DFT results

When an O atom (neighbours Ga at 1.89 Å (which has 4 O), In at 2.12 Å (6 O), Zn at 2.17 Å (4 O), In at 2.19 Å (5 O); 2.78 Å from the defect) at an O vacancy (charge 0; the missing O was bonded to 1 In, 1 Ga and 2 Zn; nearest metals In at 1.7 Å, Zn at 1.9 Å, Zn at 2.1 Å, Ga at 2.6 Å and In at 3.3 Å) in amorphous-phase InGaZnO4 (broadened by 1 eV, energy scale aligned to the experimental peak of ZnO) is calculated with r2SCAN with a full core hole (remark: not checked against measurements; a learned potential made the glass), the oxygen K-edge photoabsorption cross section at peak 1 of 2 is 1.38 Mb and the maximum cross-section σ_max of O K-edge absorption peak 2 of 2 is 0.73 Mb.